PBE+D3(BJ) predicts that a sheet of VS2 (space group R-3m) (3 layers) has an E_vac − E_F of 5.47 eV. GGA-PBEsol gives the (11-20) surface of AlGaIn2Sb4 (space group P3m1) (d_slab = 6.7 Å) a ⟨d_NN⟩ of 2.706 Å, a film thickness t from the outermost nuclear positions of 5.170 Å and a shortest nearest-neighbor distance of 2.619 Å. GGA-PBE predicts that TiNbAl6 (space group C2/m) has a cell volume per atom of 16.0 Å³ per atom. GGA-PBE gives the (10-10) surface of NZr (space group P63/mmc) (d_slab = 11.0 Å) a density of states within about 0.2 eV of the Fermi energy of 0.383 states/eV per atom. As measured, Ga (Cmce) has a work function of 4.1 eV. LDA gives the (010) surface of Ga-I (d_slab = 15.3 Å) an E_vac − E_F of 4.67 eV. GGA-PBEsol gives substitutional calcium on the strontium site in cubic O3SrTi (substituted fraction x = 1/8) (remark: doubtful: the cell's symmetry or starting geometry may have kept it from a lower structure) a substitutional energy of 0.38 eV. GGA-PBEsol predicts that a neutral vacancy on the lead sublattice (6-fold site) in shandite-type Pb2Rh3Se2 (cell size N_atoms = 28) (remark: doubtful: the average over energy may be far from the value at the Fermi level itself, and can even change the other way) has a density of states within about 0.4 eV of the Fermi energy of 0.435 states/eV per atom. MACE-MPA-0+D3(BJ) (machine-learned potential) predicts that a free-standing 2D crystal of Bi3SbSeTe5 (space group Cm) (1L) has a ΔH_f of -0.15 eV per atom. Experimentally, bulk Ag2O (Pn-3m) has a band gap of 1.2 eV (approximate value). LDA gives the (111) surface of cuprite-type Ag2O (space group Pn-3m) (8.0 Å film) a calculated bandgap energy of 0.62 eV. r2SCAN+D3(BJ) gives Zr substituting for Hf (site 3 of 4) in Hf4S2Se3Te3 (space group P3m1) (1 in 12) a unit-cell parameter a of 3.794 Å, a unit-cell edge length c of 25.45 Å, an average distance from the dopant site to its 6 nearest neighbors of 2.783 Å and a change in average atomic volume of 0.119 %. MACE-MPA-0 (machine-learned potential) predicts that BaO4RuSr (space group I4mm) has a lowest zone-center optical phonon frequency (negative if imaginary) of 88.68 cm⁻¹. GGA-PBE predicts that a neutral vacancy on the carbon sublattice (4-fold site) in CGa4 (space group R-3m) (cell size N_atoms = 30) (remark: doubtful: a label or description may not fit the structure that was computed) has an average outward movement of the atoms coordinating the defect site of 1.141 Å.